First-principles data

| Crystal | Space group | System | Functional | Remark | Isotropic ²⁹Si hyperfine coupling a [MHz] | Axial ²⁹Si hyperfine coupling b (A∥ = a + 2b) [MHz] |
|---|---|---|---|---|---|---|
| diamond cubic Si | Fd-3m | interstitial Nb, charge 0, spin 1/2, about C3v symmetry, nucleus: Si with 4 Si at 2.33 to 2.35 Å, 4.53 Å from the atom with the most spin, mean of 3 alike | PBEsol on HSE06 geometries | sensitive to the k-mesh; the isotropic part lacks core polarization | -15.4 | -0.38 |